DFT results

When Ag8SbAs3 (space group Amm2) is calculated with PBE+D3 (remark: doubtful: it includes the strain energy of another functional's geometry), the formation energy is 0.13 eV/atom.
When the Al-Ga-Bi compound AlGaBi2 (space group #123) is calculated with PBEsol, the formation energy is 0.17 eV/atom.
We ran LDA on ZrSi5C6 (space group P3m1) and found that its formation energy is -0.12 eV/atom.
We ran PBEsol on InGe (indium germanide) (space group #119) and found that its formation energy is 0.17 eV/atom.
When Hf4CN2 (space group #139) is calculated with LDA (remark: doubtful: it includes the strain energy of another functional's geometry), the formation energy is -1.71 eV/atom.
We ran PBEsol on Co2Ni3Si10 (cobalt nickel silicide) (space group #139) and found that its formation energy is -0.53 eV/atom.
We ran PBE+U on Bi2Cr2Fe2O9 (bismuth chromium iron oxide) (space group #14) and found that its formation energy is -1.91 eV/atom.
We ran r2SCAN on TiSiN2O (space group #4) and found that its formation energy is -1.89 eV/atom.
We ran vdW-DF-C09 on SrCaSn2O6 (strontium calcium tin oxide) (space group #121) (remark: doubtful: it includes the strain energy of another functional's geometry) and found that its formation energy is -2.41 eV/atom.
When TaMoC2 (space group Imm2) is calculated with r2SCAN, the formation energy is -0.25 eV/atom.
We ran MACE-MPA-0 (machine-learned potential) on Co2PtNi (space group Cmmm) and found that its formation energy is -0.03 eV/atom.
When HfCo6Ge4Si2 (space group P-6m2) is calculated with PBEsol, the formation energy is -0.50 eV/atom.